DFT results

Crystal & Symmetry & System & Functional & Remark & S (300 K, doping 1e+18 cm⁻³) [μV K⁻¹] & S (300 K, doping 1e+19 cm⁻³) [μV K⁻¹] & S (300 K, doping 1e+20 cm⁻³) [μV K⁻¹] \\
\hline
ZnPo & F-43m & holes & r2SCAN + SOC & The undoped crystal's own electrons and holes change the coefficient by 10 μV/K or more up to 10¹⁹ per cm³ at 300 K, up to 10¹⁹ at 600 K and up to 10²⁰ at 900 K, and the second set's often at heavier doping and lower temperature too. Those values, of which some even have their sign reversed, hang on the gap, and on giving electrons and holes the same relaxation time. r2SCAN can close a real gap. HSE06 gives these bands no gap & -26 & 162 & 75 \\